First-principles data

Crystal  Symmetry  Theory  Calculated band gap [eV]
As2Ca2Zn  Cmc21  GW (G₀W₀@r²SCAN)  1.87